First-principles data

Hf2ZrNbN4 (space group P2/m, monoclinic), -1.2% biaxial strain in the (001) plane by PBE => V/N 11.4 Å3/atom
Ta2Ru3Ni3 (space group Pmmm, orthorhombic) by PBE+rVV10L => V/N 13.5 Å3/atom
InTe (space group P6_3/mmc, hexagonal) by revPBE (remark: doubtful: it includes the strain energy of another functional's geometry) => relative energy vs. the I4/mcm polymorph 34.12 meV/atom
NbCl5 (space group P2_1/c, monoclinic) by PBE+D3(BJ) => relative energy vs. the I4/m polymorph -52.77 meV/atom
MnFe2Ni (space group P4mm, tetragonal) by MEAM (force field) => single-crystal elastic constant C44 72.07 GPa, Poisson's ratio νH in the Hill approximation 0.358, vL (polycrystal) 5.429 km s⁻¹, S-wave velocity of the polycrystalline material 2.555 km s⁻¹, ΘD (elastic) 376.5 K
PbHgSTe (space group R3m, rhombohedral) by PET-OMAD-S (machine-learned potential) (remark: without LO-TO splitting) => maximum zone-center phonon frequency (no LO-TO splitting) 190 cm⁻¹
In3GaP3Sb (space group Pmm2) by PBE => V/N 27.4 Å3/atom
Zr2Mo3C3Sn2 (space group P3m1), at 12 GPa by PBE => volumetric change -7.993 %
InAgO (space group P-42m, tetragonal) by HSE06 => calculated bandgap energy 0.00 eV
NaNbO3 (space group Amm2, orthorhombic), -2% uniaxial strain along [010] by PBE (remark: doubtful) => hole effective mass mh* harmonically averaged over directions 1.605 mₑ
Cd3SSe2 (space group I-4m2, tetragonal) by PBE => calculated bandgap energy 0.73 eV
Ge4SSe3 (space group Pm), -1% uniaxial strain along [001] by GLLB-SC (remark: doubtful) => hole effective mass mh* harmonically averaged over directions 0.492 mₑ